DFT results

## product state of O-H* + MoCp2H2 → O-MoH(C5H5)2* + H2 on a-HfO2 at 6.7 OH nm⁻², H2 adsorbed, simulation cell cross-section 1.19 nm²
ωB97M-V//r²SCAN+rVV10 results
remark: not checked against measurements; one patch of a glass that a learned potential made; the reference surface relaxed to a lower form
non-dissociative adsorption energy (negative if bound): -0.14 eV

## pristine W(110), tetrakis(tert-butoxo)hafnium adsorbed on a full inhibitor layer of butanethiol (bound by BuSH → C4H9S* + ½ H2; 6.1 per nm²), less one molecule per cell,, simulation cell cross-section 1.48 nm²
r²SCAN+rVV10 results
remark: the reference layer relaxed to a lower form
shortest distance from the molecule's C to an inhibitor's H: 2.71 angstrom
precursor Hf height relative to the top of the undisturbed layer (highest heavy atom): 3.7 angstrom
net Bader charge on the adsorbed molecule: 0.01 e

## amorphous SiO2 with 4.1 OH per nm², reaction [C8H17O3P]H* + MoO2Cl2 → [C8H17O3P]MoO2Cl* + HCl at a full inhibitor layer of octylphosphonic acid (bound by OctPO3H2 + OH* → PC8H18O3* + H2O; 4.1 per nm²), 1.45 nm² cell, gas at 10 Pa
transition-state theory on HSE06-D3(BJ)//r²SCAN+rVV10 results
remark: not checked against measurements; a chelated product may be lower; one patch of a glass that a learned potential made; the separated products may be too high; the slab has a lower form; with estimated vibrations
Arrhenius-form activation energy for release of the gaseous product from the surface at 400 °C: 0.52 eV
common logarithm of k_des in s⁻¹ for the volatile product at 400 °C: 12.0

## clean TiN(100) surface, reaction Co(CO)3(NO) → Co(CO)2(NO)* + CO*, lateral cell area 1.16 nm², under 10 Pa of gas
transition-state theory on r²SCAN+rVV10 results
remark: this method missed its lab check on sticking probabilities; from a constrained structure, not a true saddle; its electronic state is in doubt; the adsorbed molecule has a nearly broken bond; with estimated vibrations
log10 of the prefactor of the reaction from the adsorbed state in s⁻¹ at 250 °C: 14.0
decadic logarithm of the rate coefficient in s⁻¹ for reaction out of the adsorbed state at 250 °C: 4.8

## Ru(0001), with a quarter layer of O in hcp hollows (2×2), reaction [C4H9S]* + HfCl4 → Cl* + [C4H9S]HfCl3 at a full inhibitor layer of butanethiol (bound by BuSH → C4H9S* + ½ H2; 5.7 per nm²), 1.76 nm² cell, gas at 10 Pa
transition-state theory on optB88-vdW//r²SCAN+rVV10 results
remark: not checked against measurements; from a constrained structure, not a true saddle; the top may be a constrained point on the way into the layer; with estimated vibrations
log10 of the site-normalized net reaction rate in s⁻¹ at 150 °C, with competing channels neglected: -28.8
log10 of the site-normalized net reaction rate in s⁻¹ at 250 °C, with competing channels neglected: -23.4
log10 of the site-normalized net reaction rate in s⁻¹ at 350 °C, with competing channels neglected: -19.7